DFT results

Task: estimate the LAK on r²SCAN geometries result for the metal with the most spin at an O vacancy holding one H (charge 0; with one electron trapped on metals) in amorphous indium gallium oxide with an atomic In:Ga ratio of 1:2 (remark: not checked against measurements; a learned potential made the glass; the isotropic part lacks core polarization; such forms are almost never the stable ones; some sites may ionize in a larger cell; some sites have a separate and much higher structure than the next lower charge's).
Answer: site-averaged isotropic hyperfine coupling constant of ⁶⁹Ga over 14 sites where that is Ga 2565 MHz, lowest ⁶⁹Ga Fermi-contact hyperfine coupling across 14 sites where that is Ga 1434 MHz, maximum isotropic ⁶⁹Ga HFC over 14 sites where that is Ga 3986 MHz and 1σ scatter of the ⁶⁹Ga Fermi contact term A_iso across 14 sites where that is Ga 851 MHz

Q: What does LAK on r²SCAN geometries give for a Ga atom (neighbours O at 1.84, 1.88, 1.92 and 1.99 Å; nearest metal Ga at 2.72 Å; 1.82 Å from the defect) at an O vacancy with one H 2.5 Å away (charge 0; as H on metal; the missing O was bonded to 3 Ga; the metals nearest to the vacant site are Ga at 1.8 Å, Ga at 1.8 Å, Ga at 2.5 Å, Ga at 3.1 Å and Ga at 3.4 Å) in Ga2O3 (amorphous) (remark: not checked against measurements; a learned potential made the glass; the isotropic part lacks core polarization; this form is never the stable one in HSE06)?
A: The isotropic ⁶⁹Ga hyperfine interaction A_iso is 338 MHz, the ⁶⁹Ga hyperfine tensor eigenvalue closest to zero is 313 MHz, the ⁶⁹Ga hyperfine tensor eigenvalue of second-largest magnitude is 316 MHz and the largest-magnitude ⁶⁹Ga A-tensor principal component is 386 MHz.